Simulation summary

r²SCAN+rVV10 gives a free-standing (100) slab of tetragonal (P42/nmc) HfO2 with 8 cation layers (orientation given for a 3.6 × 3.6 × 5.2 Å bulk cell, each surface carrying 3 adsorbed H2O per 37 Å²) (remark: not checked against measurements; it may have no barrier to the lower form; only metastable) an energy with respect to the bulk monoclinic (P21/c) phase and isolated H2O at 0 K of 79.7 meV per cation and an energy relative to the most stable structure found for this film of 41 meV per cation.
r²SCAN+rVV10 predicts that a free-standing (101) slab of nonpolar orthorhombic (Pbcn) ZrO2 with 8 cation layers (orientation given for a 5.0 × 5.6 × 5.2 Å bulk cell, each surface carrying 3 adsorbed H2O per 41 Å²) (remark: not checked against measurements; the Pbcn crystal isn't quite a minimum) has an energy with respect to the bulk monoclinic (P21/c) phase and isolated H2O at 0 K of 99.2 meV per cation.